First-principles data

1. RuLu2LiO6 (space group P21/c, monoclinic), -2.4% uniaxial strain along [010]: HSE06 hybrid DFT atomic volume 11 A^3/atom